DFT results

Compound  Symmetry  System  Functional  Result
MgHg2SSe2  Cmc21  -  r²SCAN  frequency of the lowest Γ-point optical mode (negative values denote imaginary frequencies) 22.57 cm⁻¹
C<sub>4</sub>N<sub>5</sub>S<sub>3</sub>  P-1, triclinic  at a pressure of 4.5 GPa  r2SCAN+rVV10  density of states within about 0.4 eV of the Fermi energy 0.141 states/eV per atom
Ti<sub>2</sub>Cu<sub>3</sub>Ru  Cmmm, orthorhombic  -  GGA-PBEsol  frequency of the lowest Γ-point optical mode (negative values denote imaginary frequencies) 141.9 cm⁻¹
RbCrTe2O8  P-3  -  r²SCAN  ΔH<sub>f</sub> -1.4 eV per atom
Cd4MnSe4Te  I-4  -  HSE  calculated bandgap 1.5 eV
Y<sub>4</sub>Pt<sub>3</sub>Ga  Pmm2, orthorhombic  under biaxial strain of +2% in the (001) plane, other dimensions fixed  HSE  density of states within about 0.2 eV of the Fermi energy 0.576 states/eV per atom; E<sub>strain</sub> 11.18 meV/atom; average in-plane normal stress (+ tensile, − compressive) 3.725 GPa
ordered LaAu<sub>2</sub>ZnAl<sub>0.5</sub>Ga<sub>0.5</sub>  C222, orthorhombic  [100]–[010] shear strain: +1.8%  r²SCAN  E<sub>strain</sub> 0.701 meV/atom; shear stress 0.586 GPa
C16H12N2O8PtS4  P-1  at 6 GPa  TM  electron effective mass m* 1.00 mₑ